Computed values

crystal; space group; theory; shear modulus [GPa]; Young's modulus [GPa]
Ba₂Ag₂HfSe₅; C2/m, monoclinic; r²SCAN+rVV10; 25; 66
PbSiO₄; I4̄, tetragonal; DFT (r2SCAN); 8; 20
K₂TeS₂; Cmc2₁, orthorhombic; r²SCAN+rVV10; 13; 33
TiNb₃C₄; Cmmm, orthorhombic; DFT (r2SCAN); 212; 515
NaMn₂(PO₄)(P₂O₇); C2/c, monoclinic; DFT (r2SCAN); 46; 117
double perovskite La₂MgZrO₆; -; r²SCAN+rVV10; 79; 203
InSbTe2; R-3m; r²SCAN+rVV10; 26; 65
mu-Mo₆Co₇; -; DFT (r2SCAN); 84; 226
La₃BiTe₂; Cmmm, orthorhombic; r²SCAN+rVV10; 30; 76
Sm₃ZnO; Cmcm, orthorhombic; DFT (r2SCAN); 36; 91
BaMnS₂; Pnma, orthorhombic; DFT (r2SCAN); 23; 59
bismuth selenochloride; Pnma, orthorhombic; r²SCAN+rVV10; 14; 35
Ti₆ON₂; P3̄1m, trigonal; DFT (r2SCAN); 103; 263
GaAl₂P₃; Imm2, orthorhombic; DFT (r2SCAN); 53; 134
Zr₉Co₇In₁₄; Fm3̄m, cubic; DFT (r2SCAN); 56; 142
SrPd₄Sb₂; P4₂/mnm, tetragonal; DFT (r2SCAN); 35; 94